Formula; Space group; Theory; Result
monoclinic TeSe₂; C2; r2SCAN+rVV10; "stiffness coefficient c11 23.3 GPa; stiffness coefficient c12 10.4 GPa; stiffness coefficient c13 23.6 GPa; stiffness coefficient c22 27.1 GPa; stiffness coefficient c23 21.0 GPa; stiffness coefficient c33 80.4 GPa"
ZrI2; Pmn21; r2SCAN+rVV10; "stiffness coefficient c11 93.1 GPa; stiffness coefficient c12 14.0 GPa; stiffness coefficient c13 9.5 GPa; stiffness coefficient c22 88.2 GPa; stiffness coefficient c23 8.2 GPa; stiffness coefficient c33 30.4 GPa"
orthorhombic lanthanum platinum copper silicide La₂PtCuSi₄; Amm2; r2SCAN; "stiffness coefficient c44 72.2 GPa; stiffness coefficient c55 78.5 GPa; stiffness coefficient c66 64.0 GPa"
triclinic Ni₂Pt₃ intermetallic; P-1; r2SCAN; "stiffness coefficient c24 1.9 GPa; stiffness coefficient c25 4.0 GPa; stiffness coefficient c26 24.5 GPa; stiffness coefficient c34 15.8 GPa; stiffness coefficient c35 12.7 GPa; stiffness coefficient c36 -20.9 GPa"
monoclinic VNi₄Ga intermetallic; C2/m; r2SCAN; "stiffness coefficient c44 104 GPa; stiffness coefficient c55 71.8 GPa; stiffness coefficient c66 128 GPa; stiffness coefficient c15 29.3 GPa; stiffness coefficient c25 0.6 GPa; stiffness coefficient c35 -29.6 GPa"
C12H14Cl2N2OS; P-1; r2SCAN+rVV10; "stiffness coefficient c44 7.4 GPa; stiffness coefficient c55 5.8 GPa; stiffness coefficient c66 9.6 GPa; stiffness coefficient c14 2.4 GPa; stiffness coefficient c15 1.2 GPa; stiffness coefficient c16 4.6 GPa"
monoclinic palladium bismuth sulfide Pd₃Bi₂S₂; C2/m; r2SCAN; "stiffness coefficient c11 91.6 GPa; stiffness coefficient c12 49.2 GPa; stiffness coefficient c13 49.8 GPa; stiffness coefficient c22 79.6 GPa; stiffness coefficient c23 45.5 GPa; stiffness coefficient c33 83.7 GPa"
triclinic Bi₂O₇Se; P1; r2SCAN; "stiffness coefficient c24 -0.2 GPa; stiffness coefficient c25 -0.1 GPa; stiffness coefficient c26 12.6 GPa; stiffness coefficient c34 -0.1 GPa; stiffness coefficient c35 -0.1 GPa; stiffness coefficient c36 1.7 GPa"
rhombohedral Ga₂SrAs₂O₇; R32; r2SCAN; "stiffness coefficient c11 129 GPa; stiffness coefficient c12 70.4 GPa; stiffness coefficient c13 35.4 GPa; stiffness coefficient c33 94.1 GPa; stiffness coefficient c44 13.2 GPa; stiffness coefficient c14 6.5 GPa"
cubic ordered Ba₀.₂₅Sr₀.₇₅Te; Pm-3m; r2SCAN+rVV10; "stiffness coefficient c11 86.1 GPa; stiffness coefficient c12 10.1 GPa; stiffness coefficient c44 14.7 GPa"
monoclinic lanthanum indium oxide La₃InO₃; C2/m; r2SCAN; "stiffness coefficient c11 122 GPa; stiffness coefficient c12 63.7 GPa; stiffness coefficient c13 49.5 GPa; stiffness coefficient c22 135 GPa; stiffness coefficient c23 50.8 GPa; stiffness coefficient c33 112 GPa"
monoclinic V₈MoRu₂ intermetallic; C2/m; r2SCAN; "stiffness coefficient c11 323 GPa; stiffness coefficient c12 178 GPa; stiffness coefficient c13 194 GPa; stiffness coefficient c22 351 GPa; stiffness coefficient c23 183 GPa; stiffness coefficient c33 323 GPa"